compound	symmetry	theory	mean Rb–neighbor distance (17 nearest neighbors) [angstrom]	mean Cs–neighbor distance (17 nearest neighbors) [angstrom]
CsRbPdSe₂	No. 12	HSE06	3.983	3.985